Computed values

With LAK on r²SCAN geometries, we obtain for a Ga atom (bonded to 4 O; 2.34 Å from the defect) at interstitial H (charge +1; as a hydroxyl; nearest metals Ga at 2.3 Å, Ga at 2.5 Å, In at 3.2 Å, Ga at 3.4 Å and In at 3.5 Å) in InGaZnO4 quenched into the amorphous state at 270 K ps⁻¹ (remark: such values missed their lab check; a learned potential made the glass; includes a lasting rearrangement of the glass) a quadrupole interaction constant C_Q of the ⁷¹Ga nucleus of 16.2 MHz.